Computed values

baddeleyite-type HfO$_2$, substitutional Mg on the Hf site next to H at an interstitial site (Mg$_{\mathrm{Hf}}$–H$_{\mathrm{i}}$), charge 0, spin 1/2, about C1 symmetry, nucleus: Hf with 7 O at 2.04 to 2.27 Å, 2.1 Å from the atom with the most spin by r²SCAN on HSE06 geometries (remark: this charge is never the stable one; the isotropic part lacks core polarization) → Hf-177 isotropic HFCC -17.9 MHz, dipolar ¹⁷⁷Hf hyperfine coupling constant T (A∥ = a$_{iso}$ + 2T) -0.56 MHz